Calculated properties

Ga1 In1 S3 (Cm, #8), (010) surface, 5.8 Å thick
functional: PBE+D3(BJ)
remark: doubtful: it includes the strain energy of another functional's geometry
specific surface energy: 0.63 J m-2

wurtzite ZnS (P63mc), (10-10) surface, 13.3 Å film
functional: DFT (PBE)
nearest-neighbor distance averaged over all atoms: 2.311 Å
slab thickness d between the centres of the outermost atoms: 11.42 Å
closest atom–atom distance: 2.223 Å